Task: estimate the r²SCAN result for Mg4AuSn3 in P4/mmm.
Answer: real part of the relative permittivity at 633 nm -25 and imaginary relative permittivity (2nk) at 633 nm 15

Task: estimate the r²SCAN result for Sc6AuAs2Se3 in C2/m.
Answer: real part of the relative permittivity at 633 nm 1.9 and imaginary relative permittivity (2nk) at 633 nm 6.8

Q: What does r2SCAN+rVV10 give for AgBiIn4Se8 in R3m?
A: The real part of the relative permittivity at 633 nm is 12 and the imaginary relative permittivity (2nk) at 633 nm is 3.2.

Task: estimate the r²SCAN result for CaCu3Al2 in P6/mmm.
Answer: real part of the relative permittivity at 633 nm -5.5 and imaginary relative permittivity (2nk) at 633 nm 9.8

Q: What does r²SCAN give for SrLaPd2P2 in P-3m1?
A: The real part of the relative permittivity at 633 nm is 4.2 and the imaginary relative permittivity (2nk) at 633 nm is 8.2.

Q: What does r²SCAN give for Pd6Zn2P in P-62m?
A: The real part of the relative permittivity at 633 nm is -4.4 and the imaginary relative permittivity (2nk) at 633 nm is 14.

Q: What does r²SCAN give for TaNb5Mo6 in Immm?
A: The real part of the relative permittivity at 633 nm is -3.3 and the imaginary relative permittivity (2nk) at 633 nm is 19.

Task: estimate the r²SCAN result for WMoC in P21/c.
Answer: real part of the relative permittivity at 633 nm -0.78 and imaginary relative permittivity (2nk) at 633 nm 21

Task: estimate the r2SCAN+rVV10 result for BaRhSb in P213.
Answer: real part of the relative permittivity at 633 nm 0.46 and imaginary relative permittivity (2nk) at 633 nm 19

Q: What does r²SCAN give for Nb2Rh2Pd in C2/m?
A: The real part of the relative permittivity at 633 nm is 0.22 and the imaginary relative permittivity (2nk) at 633 nm is 32.

Task: estimate the r²SCAN result for GdIr2 in Fd-3m.
Answer: real part of the relative permittivity at 633 nm -8.8 and imaginary relative permittivity (2nk) at 633 nm 36

Task: estimate the r²SCAN result for La2Pd6Sb3 in P-62m.
Answer: real part of the relative permittivity at 633 nm -0.93 and imaginary relative permittivity (2nk) at 633 nm 20

Task: estimate the r²SCAN result for LaPtCuGa2 in P4/nmm.
Answer: real part of the relative permittivity at 633 nm -9.0 and imaginary relative permittivity (2nk) at 633 nm 16

Task: estimate the r²SCAN result for ErMgAg in P-62m.
Answer: real part of the relative permittivity at 633 nm -12 and imaginary relative permittivity (2nk) at 633 nm 18

Q: What does r²SCAN give for Zr6CO2N3 in C2/m?
A: The real part of the relative permittivity at 633 nm is -16 and the imaginary relative permittivity (2nk) at 633 nm is 9.7.

Task: estimate the r²SCAN result for Sr3Pd4Ga4 in I-43m.
Answer: real part of the relative permittivity at 633 nm -7.8 and imaginary relative permittivity (2nk) at 633 nm 7.7

Task: estimate the r²SCAN result for Ni2P (dinickel phosphide) in Pnma.
Answer: real part of the relative permittivity at 633 nm -0.57 and imaginary relative permittivity (2nk) at 633 nm 17

Task: estimate the r²SCAN result for CaAg3Ge2 in Immm.
Answer: real part of the relative permittivity at 633 nm 1.2 and imaginary relative permittivity (2nk) at 633 nm 13

Task: estimate the r²SCAN result for Ca2Cu4In3 in Cmce.
Answer: real part of the relative permittivity at 633 nm -14 and imaginary relative permittivity (2nk) at 633 nm 13

Q: What does r²SCAN give for Cr3GaC2 in P63/mmc?
A: The real part of the relative permittivity at 633 nm is 3.7 and the imaginary relative permittivity (2nk) at 633 nm is 17.

Task: estimate the r²SCAN result for YMg5Ir2 in Immm.
Answer: real part of the relative permittivity at 633 nm -7.7 and imaginary relative permittivity (2nk) at 633 nm 17

Task: estimate the r²SCAN result for Ca2Pd4Ge3 in Cmce.
Answer: real part of the relative permittivity at 633 nm -8.1 and imaginary relative permittivity (2nk) at 633 nm 14

Task: estimate the r²SCAN result for Y3Mg3PtZn2 in P-62m.
Answer: real part of the relative permittivity at 633 nm -9.5 and imaginary relative permittivity (2nk) at 633 nm 17

Task: estimate the r²SCAN result for HfTi2IrAu2Al3 in Amm2.
Answer: real part of the relative permittivity at 633 nm -0.26 and imaginary relative permittivity (2nk) at 633 nm 23

Task: estimate the r2SCAN+rVV10 result for SnSbAs2 in Cm.
Answer: real part of the relative permittivity at 633 nm -9.5 and imaginary relative permittivity (2nk) at 633 nm 35

Q: What does r²SCAN give for Mn2FeGeN in P4/mmm?
A: The real part of the relative permittivity at 633 nm is -1.0 and the imaginary relative permittivity (2nk) at 633 nm is 19.

Q: What does r²SCAN give for Ta4W3Al in Pmmm?
A: The real part of the relative permittivity at 633 nm is -1.3 and the imaginary relative permittivity (2nk) at 633 nm is 34.

Q: What does r²SCAN give for Zr6NbAu5 in Cmmm?
A: The real part of the relative permittivity at 633 nm is -5.8 and the imaginary relative permittivity (2nk) at 633 nm is 16.

Q: What does r2SCAN+rVV10 give for Sr2P in R-3m?
A: The real part of the relative permittivity at 633 nm is 5.5 and the imaginary relative permittivity (2nk) at 633 nm is 2.6.

Task: estimate the r2SCAN+rVV10 result for AgAu2SnTe4 in I-42m.
Answer: real part of the relative permittivity at 633 nm 4.5 and imaginary relative permittivity (2nk) at 633 nm 5.3

Q: What does r²SCAN give for Y3SeO7 in C2221?
A: The real part of the relative permittivity at 633 nm is 4.8 and the imaginary relative permittivity (2nk) at 633 nm is 0.14.

Task: estimate the r²SCAN result for Ti6RhAs2 in P-62m.
Answer: real part of the relative permittivity at 633 nm -3.4 and imaginary relative permittivity (2nk) at 633 nm 25